Calculated properties

PBEsol predicts that TiOsGe (space group Ima2) (r2SCAN structure, axes c < a < b) has a G/A (ballistic) across (001) of 0.126 ×10¹⁵ S/m², a G/A (ballistic) across (100) of 0.217 ×10¹⁵ S/m², a G/A (ballistic) across (010) of 0.111 ×10¹⁵ S/m², a G/A (ballistic) across (110) of 0.202 ×10¹⁵ S/m², a G/A (ballistic) across (101) of 0.178 ×10¹⁵ S/m² and a G/A (ballistic) across (011) of 0.129 ×10¹⁵ S/m².

HSE06 gives AlLa$_3$ (space group Pm$\bar{3}$m) (after r2SCAN structural relaxation) (remark: the lattice has imaginary phonons at 295 K in one or more functionals) a G/A (ballistic) across (001) of 0.610 ×10¹⁵ S/m², a G/A (ballistic) across (110) of 0.638 ×10¹⁵ S/m² and a G/A (ballistic) across (111) of 0.650 ×10¹⁵ S/m².

HSE06 predicts that InPd$_2$Y$_2$ (space group P4/mbm) (after r2SCAN structural relaxation) has a G/A (ballistic) across (001) of 0.386 ×10¹⁵ S/m², a G/A (ballistic) across (100) of 0.264 ×10¹⁵ S/m², a G/A (ballistic) across (110) of 0.258 ×10¹⁵ S/m², a G/A (ballistic) across (101) of 0.389 ×10¹⁵ S/m² and a G/A (ballistic) across (111) of 0.383 ×10¹⁵ S/m².

r2SCAN gives CrB4 (space group Immm) (r2SCAN structure, axes a < b < c) (remark: the lattice has imaginary phonons at 295 K in one or more functionals) a G/A (ballistic) across (001) of 0.216 ×10¹⁵ S/m², a G/A (ballistic) across (100) of 0.107 ×10¹⁵ S/m², a G/A (ballistic) across (010) of 0.256 ×10¹⁵ S/m², a G/A (ballistic) across (110) of 0.162 ×10¹⁵ S/m², a G/A (ballistic) across (101) of 0.146 ×10¹⁵ S/m² and a G/A (ballistic) across (011) of 0.238 ×10¹⁵ S/m².

PBEsol gives B19 PtMo (r²SCAN geometry, b < a < c setting) a G/A (ballistic) across (111) of 0.884 ×10¹⁵ S/m².

LAK gives MoSn2 (space group P6222) (r2SCAN structure) a G/A (ballistic) across (0001) of 0.115 ×10¹⁵ S/m², a G/A (ballistic) across (10$\bar{1}$0) of 0.293 ×10¹⁵ S/m², a G/A (ballistic) across (11$\bar{2}$0) of 0.295 ×10¹⁵ S/m² and a G/A (ballistic) across (10$\bar{1}$1) of 0.283 ×10¹⁵ S/m².

LAK predicts that AlScNi$_2$ (space group Fm$\bar{3}$m) (after r2SCAN structural relaxation) has a G/A (ballistic) across (001) of 0.693 ×10¹⁵ S/m², a G/A (ballistic) across (110) of 0.829 ×10¹⁵ S/m² and a G/A (ballistic) across (111) of 0.916 ×10¹⁵ S/m².

r2SCAN + SOC gives GaCaGe (space group P6$_3$/mmc) (after r2SCAN structural relaxation) a G/A (ballistic) across (0001) of 0.221 ×10¹⁵ S/m², a G/A (ballistic) across (10$\bar{1}$0) of 0.129 ×10¹⁵ S/m², a G/A (ballistic) across (11$\bar{2}$0) of 0.125 ×10¹⁵ S/m² and a G/A (ballistic) across (10$\bar{1}$1) of 0.137 ×10¹⁵ S/m².

PBEsol gives CeCo4B4-type Rh$_4$LuB$_4$ (after r2SCAN structural relaxation) a G/A (ballistic) across (001) of 0.456 ×10¹⁵ S/m², a G/A (ballistic) across (100) of 0.564 ×10¹⁵ S/m², a G/A (ballistic) across (110) of 0.541 ×10¹⁵ S/m², a G/A (ballistic) across (101) of 0.573 ×10¹⁵ S/m² and a G/A (ballistic) across (111) of 0.564 ×10¹⁵ S/m².

LAK gives B2 PdLu (remark: not checked against measurements) a G/A (ballistic) across (001) of 0.795 ×10¹⁵ S/m², a G/A (ballistic) across (110) of 0.901 ×10¹⁵ S/m², a G/A (ballistic) across (111) of 0.945 ×10¹⁵ S/m² and a ⟨G/A⟩ in the ballistic limit, averaged over all plane normals of 0.894 ×10¹⁵ S/m².

LAK gives CrB-type TaB (r2SCAN-relaxed structure, c < a < b) a G/A (ballistic) across (111) of 0.490 ×10¹⁵ S/m².

HSE06 predicts that In$_4$PtSr (space group Cmcm) (r2SCAN-optimized geometry with lattice parameters a < c < b) has a G/A (ballistic) across (111) of 0.466 ×10¹⁵ S/m².

HSE06 predicts that RhNb (space group P4/mmm) (after r2SCAN structural relaxation) (remark: the lattice has imaginary phonons at 295 K in one or more functionals) has a G/A (ballistic) across (001) of 1.16 ×10¹⁵ S/m², a G/A (ballistic) across (100) of 1.17 ×10¹⁵ S/m², a G/A (ballistic) across (110) of 1.26 ×10¹⁵ S/m², a G/A (ballistic) across (101) of 1.30 ×10¹⁵ S/m² and a G/A (ballistic) across (111) of 1.32 ×10¹⁵ S/m².

HSE06 gives YTe2 (space group P4/nmm) (r2SCAN structure) (remark: without dispersion, so weakly bound layers or chains may lie too far apart) a G/A (ballistic) across (001) of 0.0102 ×10¹⁵ S/m², a G/A (ballistic) across (100) of 0.380 ×10¹⁵ S/m², a G/A (ballistic) across (110) of 0.313 ×10¹⁵ S/m², a G/A (ballistic) across (101) of 0.340 ×10¹⁵ S/m² and a G/A (ballistic) across (111) of 0.295 ×10¹⁵ S/m².

r2SCAN + SOC gives cementite-type Pd$_3$P (r2SCAN-relaxed structure, c < a < b) a G/A (ballistic) across (111) of 0.419 ×10¹⁵ S/m².

r2SCAN predicts that L12 Pd$_3$Ti (space group Pm$\bar{3}$m) (after r2SCAN structural relaxation) has a G/A (ballistic) across (001) of 0.236 ×10¹⁵ S/m², a G/A (ballistic) across (110) of 0.240 ×10¹⁵ S/m² and a G/A (ballistic) across (111) of 0.239 ×10¹⁵ S/m².

LAK predicts that Sr2Pd (space group Pnma) (r2SCAN structure, axes b < a < c) has a G/A (ballistic) across (111) of 0.173 ×10¹⁵ S/m².

PBEsol predicts that Tl$_5$Ca$_3$ (space group Cmcm) (r²SCAN geometry, b < a < c setting) has a G/A (ballistic) across (001) of 0.300 ×10¹⁵ S/m², a G/A (ballistic) across (100) of 0.299 ×10¹⁵ S/m², a G/A (ballistic) across (010) of 0.266 ×10¹⁵ S/m², a G/A (ballistic) across (110) of 0.296 ×10¹⁵ S/m², a G/A (ballistic) across (101) of 0.298 ×10¹⁵ S/m² and a G/A (ballistic) across (011) of 0.290 ×10¹⁵ S/m².

PBEsol predicts that ZnNi$_3$La$_3$ (space group Cmcm) (r2SCAN-optimized geometry with lattice parameters a < b < c) has a G/A (ballistic) across (111) of 0.426 ×10¹⁵ S/m².

PBEsol gives YAl2Si2 (space group P-3m1) (r2SCAN structure) a G/A (ballistic) across (0001) of 0.160 ×10¹⁵ S/m², a G/A (ballistic) across (10$\bar{1}$0) of 0.524 ×10¹⁵ S/m², a G/A (ballistic) across (11$\bar{2}$0) of 0.531 ×10¹⁵ S/m² and a G/A (ballistic) across (10$\bar{1}$1) of 0.467 ×10¹⁵ S/m².

r2SCAN + SOC gives alpha-Ti (remark: not checked against measurements; the lattice has imaginary phonons at 295 K in one or more functionals) a G/A (ballistic) across (0001) of 0.681 ×10¹⁵ S/m², a G/A (ballistic) across (10$\bar{1}$0) of 0.593 ×10¹⁵ S/m², a G/A (ballistic) across (11$\bar{2}$0) of 0.609 ×10¹⁵ S/m², a G/A (ballistic) across (10$\bar{1}$1) of 0.618 ×10¹⁵ S/m² and a ⟨G/A⟩ in the ballistic limit, averaged over all plane normals of 0.629 ×10¹⁵ S/m².

PBEsol predicts that Cd$_3$Y (space group Cmcm) (r2SCAN-relaxed structure, c < a < b) has a G/A (ballistic) across (111) of 0.522 ×10¹⁵ S/m².

HSE06 predicts that Sc5Rh2In4 (space group Pbam) (r2SCAN structure, axes c < a < b) has a G/A (ballistic) across (111) of 0.419 ×10¹⁵ S/m².

r2SCAN predicts that Pb$_3$Lu (space group Pm$\bar{3}$m) (after r2SCAN structural relaxation) has a G/A (ballistic) across (001) of 0.764 ×10¹⁵ S/m², a G/A (ballistic) across (110) of 0.744 ×10¹⁵ S/m² and a G/A (ballistic) across (111) of 0.742 ×10¹⁵ S/m².